Mo2O5 (C2/m), (001) surface by r2SCAN+U → VBM depth below vacuum 7.72 eV
Mg2NBr (R-3m), (0001) surface by r2SCAN meta-GGA → VBM depth below vacuum 6.06 eV
K₄CdO₃ (potassium cadmium oxide) (Imm2), (010)-oriented surface by r2SCAN+rVV10 → VBM depth below vacuum 2.01 eV
NaAgNb₄Br₄F₂₄(001) slab (P1̄) by r2SCAN+rVV10 → VBM depth below vacuum 9.01 eV
CdBr₂Cl₃(011̄) slab (P1̄) by r2SCAN+rVV10 → VBM depth below vacuum 6.40 eV
wurtzite cadmium telluride(112̄0) slab by r2SCAN meta-GGA → VBM depth below vacuum 5.57 eV [experiment: CdTe (F-43m): ionisation energy 5.78 eV]
beta-gallium oxide(100) slab by r2SCAN meta-GGA → VBM depth below vacuum 7.31 eV
ThTe2I2 (C2/m), (001) surface by r2SCAN+rVV10 → VBM depth below vacuum 5.67 eV
TcTe2O6 (Pmmn), (100) surface by r2SCAN meta-GGA → VBM depth below vacuum 3.77 eV
molybdenum(III) oxide(100) slab (Pbcn) by r2SCAN meta-GGA → VBM depth below vacuum 4.28 eV
Zn2RhIr3S8 (P-43m), (100) surface by r2SCAN meta-GGA → VBM depth below vacuum 4.93 eV
antimony nitride(010) slab (Pca2₁) by r2SCAN meta-GGA → VBM depth below vacuum 4.54 eV
BaCaSi (Pnma), (101) surface by r2SCAN meta-GGA → VBM depth below vacuum 2.34 eV
Ba₂OTe(001) slab (P4/nmm) by r2SCAN+rVV10 → VBM depth below vacuum 4.08 eV
aluminum thiophosphate(001) slab (P4̄2c) by r2SCAN+rVV10 → VBM depth below vacuum 6.49 eV
PbMnGeO₄(100) slab (Pnma) by r2SCAN+U+rVV10 → VBM depth below vacuum 4.37 eV
Cs₅CuGe₂S₈(100) slab (Immm) by r2SCAN meta-GGA → VBM depth below vacuum 3.72 eV
MgZn₂Se₃ (magnesium zinc selenide) (Cmc2₁), (100)-oriented surface by r2SCAN meta-GGA → VBM depth below vacuum 6.40 eV
C₅H₄(110) slab (I4̄2m) by r2SCAN+rVV10 → VBM depth below vacuum 4.35 eV
CuNi₂O₃ (copper nickel oxide) (C2/m), (101̄)-oriented surface by r2SCAN+U → VBM depth below vacuum 5.13 eV
Sr2Bi2O7 (Imma), (100) surface by r2SCAN meta-GGA → VBM depth below vacuum 5.87 eV
CsNdCdTe₃ (cesium neodymium cadmium telluride) (Cmcm), (010)-oriented surface by r2SCAN+rVV10 (remark: 4f levels left out) → VBM depth below vacuum 3.09 eV
Mg₂(CH₂O₂N)(BO₃) (C2), (100)-oriented surface by r2SCAN+rVV10 → VBM depth below vacuum 6.52 eV
silicon diiodide(112̄0) slab (R3̄) by r2SCAN meta-GGA → VBM depth below vacuum 6.26 eV